When the neutral V_O defect (site 4 of 4) in I₆LiNaO₁₆ [P4̄] (24-atom supercell) is calculated with PW91, the computed widest gap near the Fermi level is 1.074 eV and the computed gap between filled and empty levels is 1.074 eV.

When a neutral Te vacancy (site 2 of 2) in a sheet of As2Te3 (30-atom cell) is calculated with LDA, the ionization energy is 5.00 eV.

When Be₂CaGe₂ [P4/nmm] is calculated with GGA-PBE, the density of states within about 0.4 eV of the Fermi level is 0.147 states/eV per atom.

We ran GGA-PBE on the (100) surface of TiWO5 [Pmn21] (5.7 Å film) and found that its surface energy is 0.57 J/m2.